Computed values

Cu5Si2S7 (P1, no. 1), Ga atom occupying a Si lattice site, 1 in every 4 substituted; hybrid DFT (HSE06); average DOS within approximately ±0.4 eV of the Fermi level 0.344 states/eV per atom
RuIrCu2Al8 (P422, no. 89); hybrid DFT (HSE06); average DOS within approximately ±0.4 eV of the Fermi level 0.360 states/eV per atom
Hf3InP (Cmcm); HSEsol; average DOS within approximately ±0.4 eV of the Fermi level 0.486 states/eV per atom
Pt5PdTe12 (C2/m, no. 12); rVV10; average DOS within approximately ±0.4 eV of the Fermi level 0.407 states/eV per atom
CrIr5 (Cmmm, no. 65); DFT (PBEsol); average DOS within approximately ±0.4 eV of the Fermi level 0.864 states/eV per atom; spin polarisation of the electronic states near the Fermi level 14.41 %; largest local spin magnetic moment μ_spin 1.069 Bohr magnetons
D022 VAl3 (I4/mmm), Re substituting for Al (site 2 of 2), 1 in 27; r2SCAN-L; average DOS within approximately ±0.4 eV of the Fermi level 0.446 states/eV per atom
Fe4Pt3Ni5 (Amm2, no. 38), neutral Fe-on-Pt antisite (next to 6 Fe and 6 Ni), 24-site supercell; hybrid DFT (HSE06); average DOS within approximately ±0.4 eV of the Fermi level 0.229 states/eV per atom; spin polarisation of the electronic states near the Fermi level -30.68 %; net μ_spin per cell 39.67 Bohr magnetons; largest local spin magnetic moment μ_spin 3.540 Bohr magnetons
PtPdAuBi (F-43m, no. 216), neutral vacant Au site, 32-site supercell; DFT (r2SCAN); average DOS within approximately ±0.4 eV of the Fermi level 0.386 states/eV per atom
2H-NbSe2, Fe atom occupying a Nb lattice site, 1 in every 8 substituted; DFT (LDA); average DOS within approximately ±0.4 eV of the Fermi level 0.567 states/eV per atom; net μ_spin per cell 0.002 Bohr magnetons; largest local spin magnetic moment μ_spin 0.001 Bohr magnetons
Ba2SrMgO (P4/mmm), K substituting for Ba, 1 in 12; HSE03; average DOS within approximately ±0.4 eV of the Fermi level 0.650 states/eV per atom
ZrVGe (I4/mmm, no. 139), Hf atom occupying a vanadium lattice site, 1 in every 10 substituted; r2SCAN+SOC; average DOS within approximately ±0.4 eV of the Fermi level 0.580 states/eV per atom
Ag4ZnCdAl2Te8 (C2, no. 5); DFT (LDA); average DOS within approximately ±0.4 eV of the Fermi level 0.517 states/eV per atom